First-principles data

We ran r2SCAN+rVV10 on one Pd atom on an unsupported 1H-MoS2 monolayer in which a single Mo is replaced with Nb (at its final position after adsorption) (remark: this method missed its lab check) and found that its distance from the sheet's mid-plane is 2.84 Å. We ran DFT (PBEsol) on Ce-alloyed polar Pca2₁ ZrO2 with Ce on 6.25% of cation sites (biaxially strained (+1%) (001) film, single Zr30Ce2O64 SQS, coherent polarization reversal through the tetragonal structure) (remark: not checked against measurements) and found that its switching barrier is 34.2 meV per formula unit, its energy of the reversed state relative to the start, with the dopants left in place is 2.4 meV per formula unit and its spontaneous polarization (half the charge switched along c) is 48.0 μC/cm².